* YbPd<sub>2</sub>Pt in P4/mmm, +0.8% biaxial strain in the (001) plane: r2SCAN+D3(BJ)-ATM (remark: doubtful: the average over energy may be far from the value at the Fermi level itself, and can even change the other way) DOS within ~0.2 eV of E<sub>F</sub> 4.449 states/eV per atom
* Ag<sub>2</sub>CdPbS<sub>3</sub>Te in Cm: DFT (r2SCAN) DOS within ~0.2 eV of E<sub>F</sub> 0.119 states/eV per atom, G<sub>H</sub> 12.49 GPa, polycrystalline Young's modulus (Hill) 34.51 GPa, Poisson's ratio (Voigt–Reuss–Hill average) 0.381, longitudinal wave velocity of the polycrystalline aggregate 3.363 km/s, shear sound speed (polycrystalline) 1.473 km/s